Calculated properties

zirconium trialuminide (No. 139), Al vacancy, Al site (4c) in the ZrAl3-type structure / LAK + defect scattering theory (remark: not checked against measurements) / residual resistivity in the dilute limit (averaged over directions) 20.3 μΩ cm per at.%
intermetallic Mo3Al (No. 223), Mo-on-Al antisite defect / RPBE + defect scattering theory (remark: not checked against measurements) / residual resistivity in the dilute limit 41.2 μΩ cm per at.%